Calculated properties

NH3 adsorbed on graphite(0001), 0.77 intact molecules per nm² by r2SCAN+rVV10 → shortest nonbonded distance from N of the adsorbed species to C of the substrate surface 3.26 Å, largest N-H bond length change upon adsorption 0.001 Å